AlZrMoS₅ (space group No. 8) | r2SCAN+rVV10 | formation enthalpy: -1.32 eV atom⁻¹